Simulation summary

bare Cu(111), reaction Hf(MeCp)2Me(OMe) → Hf(MeCp)2(OMe)* + Me* (Hf(MeCp)2Me(OMe) = methoxo(methyl)bis(methylcyclopentadienyl)hafnium) at a full inhibitor layer of butanethiol (bound by BuSH → C4H9S* + ½ H2; 6.1 per nm²), less one molecule per cell,, 1.48 nm² cell; r2SCAN+rVV10 (remark: a surface atom is drawn up, over an unknown barrier; an unconfirmed saddle); reacting Hf-C distance at the transition state 3.26 Å; reacting C-Cu distance at the transition state 2.07 Å